Calculated properties

Compound & Space group & System & Functional & Result \\
\hline
tetragonal Fe6Cu3PdNi2 intermetallic & P4/mmm, #123 & - & hybrid DFT (HSE06) & density of electronic states g(E) within roughly 0.4 eV on either side of the Fermi level 0.408 states/eV per atom; spin polarization near the Fermi level -47.52 %; maximum local spin moment 3.247 μB \\
orthorhombic Zr2TiCo3Cu6 intermetallic & Fmmm, #69 & ε_biax = -1.6% in the (001) plane & hybrid DFT (HSE06) & density of electronic states g(E) within roughly 0.4 eV on either side of the Fermi level 0.257 states/eV per atom; E_strain 3.924 meV atom⁻¹; average in-plane stress (tensile positive) -2.674 GPa \\
tetragonal TaMnRh2 intermetallic & P4/mmm, #123 & - & DFT (r2SCAN) & density of electronic states g(E) within roughly 0.4 eV on either side of the Fermi level 0.793 states/eV per atom; spin polarization near the Fermi level 24.88 %; maximum local spin moment 3.934 μB \\
Pt4CoNi & P4/nmm & +3% shear strain between [110] and [001] & DFT (r2SCAN) & density of electronic states g(E) within roughly 0.4 eV on either side of the Fermi level 0.851 states/eV per atom; spin polarization near the Fermi level -47.49 %; maximum local spin moment 2.195 μB \\
monoclinic ZrWSn2S8 (zirconium tungsten tin sulfide) & C2/m, #12 & - & DFT (LDA) & density of electronic states g(E) within roughly 0.4 eV on either side of the Fermi level 0.391 states/eV per atom \\
hexagonal YNi4B (yttrium nickel boride) & P6/mmm, #191 & ε_biax = +0.5% in the (0001) plane & DFT-PBEsol & density of electronic states g(E) within roughly 0.4 eV on either side of the Fermi level 0.585 states/eV per atom; E_strain 0.510 meV atom⁻¹; average in-plane stress (tensile positive) 1.508 GPa \\
orthorhombic Ca2IrO4 (calcium iridium oxide) & Cmce, #64 & at 8 GPa & MN15-L & density of electronic states g(E) within roughly 0.4 eV on either side of the Fermi level 0.445 states/eV per atom \\
PdAgZnAl & F-43m & - & BEEF-vdW & density of electronic states g(E) within roughly 0.4 eV on either side of the Fermi level 0.276 states/eV per atom \\
orthorhombic Mg4NiRhCo2Sb4 & I222, #23 & - & LDA (VWN) & density of electronic states g(E) within roughly 0.4 eV on either side of the Fermi level 0.653 states/eV per atom; spin polarization near the Fermi level -7.62 %; maximum local spin moment 0.716 μB \\
LuCrB4 & Cmmm & - & DFT-PBEsol & density of electronic states g(E) within roughly 0.4 eV on either side of the Fermi level 0.233 states/eV per atom \\
VCuTe2 & P21/m & spins parallel & DFT (r2SCAN) & density of electronic states g(E) within roughly 0.4 eV on either side of the Fermi level 0.284 states/eV per atom; spin polarization near the Fermi level 81.70 %; maximum local spin moment 2.056 μB \\
cubic titanium ditelluride & Pa-3, #205 & - & r2SCAN+D3(BJ)+SOC & density of electronic states g(E) within roughly 0.4 eV on either side of the Fermi level 0.540 states/eV per atom; maximum local spin moment 1.374 μB; largest absolute orbital contribution to an atom's magnetic moment 0.055 μB; energy relative to the 1T phase 238.0 meV atom⁻¹ \\
orthorhombic LiAgCu4Ga2S8 & Amm2, #38 & - & DFT-PBEsol & density of electronic states g(E) within roughly 0.4 eV on either side of the Fermi level 0.620 states/eV per atom \\
orthorhombic La3Ag2NiGa2Sn & Imm2, #44 & - & r2SCAN+rVV10 & density of electronic states g(E) within roughly 0.4 eV on either side of the Fermi level 0.610 states/eV per atom; energy relative to the ordered Amm2 structure 4.259 meV atom⁻¹ \\
Pd3TaTeSe7 & Pm & -1.2% uniaxial strain along [001] & HSE06+D3(BJ) & density of electronic states g(E) within roughly 0.4 eV on either side of the Fermi level 0.297 states/eV per atom; E_strain 0.754 meV atom⁻¹; applied uniaxial stress (σ > 0 for tension) -0.999 GPa \\
tetragonal MoZrTi2O8 (molybdenum zirconium titanium oxide) & P422, #89 & at 3 GPa & DFT-PBEsol & density of electronic states g(E) within roughly 0.4 eV on either side of the Fermi level 0.238 states/eV per atom; spin polarization near the Fermi level 43.09 %; maximum local spin moment 1.505 μB \\